DFT results

With PBEsol on rescaled r²SCAN geometries, we obtain for a free-standing 0.74 nm diameter [111] nanowire of Mo3Al (space group Pm-3n) (24 atoms per repeat, as Al6Mo18) (remark: this method missed its lab check on elements' work functions) a work function of 3.79 eV. With r2SCAN, we obtain for a freestanding 0.39-nm-thick (101)-oriented thin film of tetragonal ditantalum silicide (space group I4/mcm, #140) (6 atomic layers, both faces Ta-terminated and cut 0.34 Å above the next Si layer) (remark: this method missed its lab check on elements' work functions) a work function of 4.15 eV.